First-principles data

Formula  Space group  Theory  Result
hafnium zirconium oxide (HfZrO4)  P2_1/c, no. 14  r²SCAN  high-frequency dielectric constant 4.52; lattice contribution to the static dielectric constant 25.8; refractive index n 2.13; birefringence 0.127; reflectance R (hν < E_g) 0.130; electronic polarizability 9.83 Å³ per formula unit
FeP2TeO8  P-1  HSE06  high-frequency dielectric constant 2.97; refractive index n 1.72; birefringence 0.130; reflectance R (hν < E_g) 0.071; electronic polarizability 16.0 Å³ per formula unit